| Crystal | Symmetry | Case | Functional | Remark | Surface energy σ [J/m^2] | lab value |
|---|---|---|---|---|---|---|
| (10-10)-oriented trigonal potassium hexafluorogermanate surface | No. 164 | 19.5 Å thick | GGA-PBEsol | - | 0.21 | - |
| (110)-oriented tetragonal InAlN2 surface | No. 122 | 10.1 Å thick | SevenNet-0+D3(BJ) (machine-learned potential) | - | 2.02 | - |
| (010)-oriented orthorhombic calcium fluoride surface | No. 26 | 8.3 Å thick | PET-MAD-S 1.6 (machine-learned potential) | - | 0.81 | CaF2 (Fm-3m): surface energy 0.45 J/m² (298 K) |
| (101)-oriented C16 Zr2Rh surface | - | 6.3 Å thick | r²SCAN | - | 1.84 | - |
| (010)-oriented orthorhombic W3Ge2Si4 surface | No. 42 | 20.6 Å thick | GGA-PBE | doubtful: it includes the strain energy of another functional's geometry | 1.87 | - |
| (11-20)-oriented rhombohedral InBNP surface | No. 160 | 10.2 Å thick | GGA-PBE | - | 0.80 | - |
| (001)-oriented monoclinic Hf2N2O surface | No. 15 | 9.6 Å thick | LAK | doubtful: it includes the strain energy of another functional's geometry | 2.30 | - |
| (10-10)-oriented hexagonal TiCoSi surface | No. 189 | 20.9 Å thick | MACE-MPA-0 (machine-learned potential) | - | 2.71 | - |
| wurtzite AlP | P63mc | (10-10) surface, 10.0 Å film | PET-OMat-S (machine-learned potential) | - | 0.79 | - |
| L11 PtCu | R-3m | (11-20) surface, 5.4 Å film | MEAM (force field) | - | 1.96 | - |
| (11-20)-oriented rhombohedral CoNiSi4 surface | No. 166 | 9.4 Å thick | WC | doubtful: it includes the strain energy of another functional's geometry | 1.85 | - |
| (10-10)-oriented 1T-palladium ditelluride surface | - | 14.1 Å thick | CHGNet 0.3.0 (machine-learned potential) | - | 0.16 | - |
| (010)-oriented orthorhombic TaMo5 surface | No. 65 | 6.7 Å thick | GGA-PBE | - | 2.92 | - |
| (111)-oriented cubic YPb3 surface | No. 221 | 17.0 Å thick | r²SCAN | - | 0.44 | - |
| (0001)-oriented α-zirconium surface | - | 7.7 Å thick | GGA-PBE | - | 1.61 | Zr (α (hcp), P63/mmc): mean surface energy 1.9 J/m² |
| (11-20)-oriented hexagonal indium bismuthide surface | No. 194 | 4.3 Å thick | r²SCAN | doubtful: it includes the strain energy of another functional's geometry | 0.25 | - |
| rock-salt TaC | Fm-3m | (110) surface, 11.0 Å film | r²SCAN | - | 3.45 | TaC (phase not stated): mean surface energy 1.29 J/m² (1373 K) |
| (111)-oriented fcc ruthenium surface | - | 6.6 Å thick | EAM (force field) | - | 2.67 | - |
| (110)-oriented cubic CaHfIrZn surface | No. 216 | 4.7 Å thick | RPBE | doubtful: it includes the strain energy of another functional's geometry | 0.84 | - |
| TaMo4 | I4/m | (110) surface, 9.9 Å film | rev-vdW-DF2 | doubtful: it includes the strain energy of another functional's geometry | 3.44 | - |
| (110)-oriented tetragonal CoPd2Ni2 surface | No. 107 | 7.4 Å thick | GGA-PBE | doubtful: it includes the strain energy of another functional's geometry | 1.97 | - |
| tetrataenite (NiFe) | - | (110) facet, 14.0 Å thick | GGA-PBEsol | - | 2.75 | - |
| LaSO | Cmce | (110) surface, 8.0 Å film | LDA | doubtful: it includes the strain energy of another functional's geometry | 1.19 | - |
| MgCdS2 | P4/mmm | (110) surface, 10.6 Å film | GGA-PBE | doubtful: it includes the strain energy of another functional's geometry | 0.26 | - |